Simulation summary

compound & symmetry & case & method & remark & result \\
\hline
(010)-oriented LiRb2As surface & Cmcm, orthorhombic & 8.2 Å film & rMS-RPBEl & - & electron affinity 0.98 eV \\
GaAl6Sb7 & R3m & - & HSE & - & computed widest gap near the Fermi level 1.385 eV; computed gap between filled and empty levels 1.385 eV \\
Y8IrZn2 & C2/m & (100) surface, 8.4 Å film & vdW-DF & doubtful: it includes the strain energy of another functional's geometry & surface energy 1.28 J/m² \\
(100)-oriented NiCaSiGe2 surface & I4mm, tetragonal & 8.4 Å film & LDA & - & density of states within about 0.2 eV of the Fermi level 0.457 states/eV per atom \\
(100)-oriented InMg2Ba6 surface & Fmmm, orthorhombic & 6.1 Å film & GGA-PBEsol & - & work function 2.51 eV \\
Co6Ge2Si & P-62m, hexagonal & - & optPBE-vdW & - & volume 11.6 Å³ per atom \\
AuNb2C & P6_3/mmc, hexagonal & substitutional boron on the carbon site (B_{C}), 1 in 8 & r²SCAN & - & density of states within about 0.4 eV of the Fermi level 0.531 states/eV per atom \\
HfGeO4 & I4_1/amd, tetragonal & neutral hydrogen interstitial (H_{i}), 36-atom cell & r²SCAN & - & net spin moment of the cell 1 μB; largest spin moment on one atom 0.162 μB \\